DFT results

crystal	space group	system	theory	remark	result
AuNiMn4N2(11-20) surface	#187	7.0 Å slab	PBEsol	-	magnetic moment per atom 1.3 Bohr magnetons per atom
Pd2Pt4Nb(110) surface	#12	10.7 Å slab	r²SCAN	-	γ_surf 2.0 J/m²
monoclinic ZrO2	P21/c	Lu substituting for Zr, 25% Lu	SCAN+rVV10	-	net spin magnetic moment per cell 1 Bohr magnetons; largest atomic spin magnetic moment 0.278 Bohr magnetons
Cu8P(100) surface	#139	7.6 Å slab	HSE06	doubtful	work function Φ 4.4 eV
Al5Ga3As4Sb4	#160	Bi_Sb center (site 4 of 4), sublattice concentration 1/12	HSE06	-	energy of substitution 0.7 eV
BiSc4TeS2	#47	-	LDA	-	N(E) within ~0.4 eV of E_F 0.643 states/eV per atom
Ti5RuFe4	P4/mmm	-	PBEsol	-	cell parameter a 2.948 Å; c lattice constant 14.70 Å; ρ 7.330 g/cc; ⟨d_NN⟩ 2.545 Å; minimum nearest-neighbour distance 2.538 Å
ZnAg2AsS4	#82	V_Zn (q = 0) center, 32-atom supercell, referenced to the pure elements	LDA	doubtful: it includes the strain energy of another functional's geometry	E_f 1.9 eV